{"compound": "La4PN3", "space_group": "Pm-3m", "method": "GGA-PBEsol", "remark": "doubtful: it includes the strain energy of another functional's geometry", "mixing enthalpy with respect to Fm3̄m LaN and Fm3̄m LaP [meV atom⁻¹]": 242.5}